{"compound": "AuScBaSe3 (010) surface", "space_group": "P21/m, #11", "system": "8.1 Å thick film", "method": "PBEsol", "theoretical minimum direct band gap [eV]": 1.460}
{"compound": "CaSr2BaSb2O", "space_group": "I4mm, #107", "method": "r2SCAN", "volume per atom [Å3/atom]": 31.4}
{"compound": "Zn3Au4Y", "space_group": "R-3m, #166", "system": "zirconium atom occupying an yttrium lattice site, substitution level 1/4", "method": "r2SCAN", "substitution energy E_sub [eV]": 1.14}
{"compound": "Ti2MnTe6", "system": "Cl substituting for Te (next to 2 Mn and 1 Ti) in a sheet, 1 in 18", "method": "mBEEF", "remark": "doubtful", "vacuum work function [eV]": 5.27}
{"compound": "PtCo2Mo", "system": "(100)-oriented slab, with a thickness of about 7 Å", "method": "TM", "DOS near EF (about ±0.2 eV) [states/eV per atom]": 1.053, "spin polarization near EF [%]": -22.18, "max. atomic spin moment ms [μ_B]": 1.465}
{"compound": "LiLuC2O6", "space_group": "R-3", "system": "Hg substituting for Li, 1 in 4", "method": "HSE06", "remark": "doubtful: it includes the strain energy of another functional's geometry", "substitution energy E_sub [eV]": 5.36}
{"compound": "Rh3ZrGe2", "space_group": "P63/mmc, #194", "method": "r2SCAN", "DOS near EF (about ±0.4 eV) [states/eV per atom]": 0.324}
{"compound": "HgCd3S4", "space_group": "Amm2, #38", "method": "PBEsol", "θD from the mean sound velocity [K]": 201.3}
{"compound": "Ra2Mg2SbPH2", "space_group": "Pm", "method": "PET-MAD-S 1.6 (machine-learned potential)", "volume per atom [Å3/atom]": 25.7}
{"compound": "Rh5Nb4As5", "space_group": "I-4, #82", "system": "selenium atom occupying an arsenic lattice site (8-fold site), substitution level 1/15", "method": "HSE06", "remark": "doubtful: it includes the strain energy of another functional's geometry", "substitution energy E_sub [eV]": 0.81}
{"compound": "Ta2Si (ditantalum silicide)", "space_group": "I4/mcm, #140", "system": "copper atom occupying a silicon lattice site, substitution level 1/8", "method": "r2SCAN", "substitution energy E_sub [eV]": 1.27}
{"compound": "BaAg5Zn2", "space_group": "Immm", "system": "(100) surface, 10.4 Å film", "method": "BLYP", "vacuum work function [eV]": 2.64}
{"compound": "MgRuGa", "space_group": "Amm2", "system": "(100) surface, 6.3 Å film", "method": "HISS", "theoretical electronic band gap [eV]": 0.00}
{"compound": "SrAsH", "space_group": "P21/m", "system": "(110) surface, 6.3 Å film", "method": "HISS", "valence band maximum below the vacuum level [eV]": 4.33}
{"compound": "PdPt3V2 (010) surface", "space_group": "Cmmm, #65", "system": "11.4 Å thick film", "method": "PBEsol", "mean nearest-neighbour (NN) spacing [Å]": 2.669, "slab thickness d between the centres of the outermost atoms [Å]": 9.554, "shortest interatomic distance [Å]": 2.596}
{"compound": "PbAg2Br4 (110) surface", "space_group": "C2/m, #12", "system": "12.7 Å thick film", "method": "SG4", "conduction band minimum below the vacuum level [eV]": 3.52}